| Compound | Space group | Theory | Computed bandgap [eV] |
|---|---|---|---|
| Si2C (disilicon carbide) | P43212, #96 | r2SCANh | 1.76 |
| Rb2MoO4 (rubidium molybdate) | Fd-3m, #227 | HSE06 | 6.11 |
| AlHfInSi4Y3 | Pm, #6 | revTPSS | 0.00 |
| HfNbC2 | P63/mmc | HSE06 | 0.00 |